Simulation summary

Compound & Symmetry & Functional & Remark & Result \\
\hline
LiFeHfZrO$_{6}$ & R3, No. 146 & DFT-HSE06 & - & magnetic moment per atom 0.50 μB per atom \\
Zr$_{4}$PtCu & I422, No. 97 & WC & doubtful: it includes the strain energy of another functional's geometry & heat of formation -0.45 eV per atom \\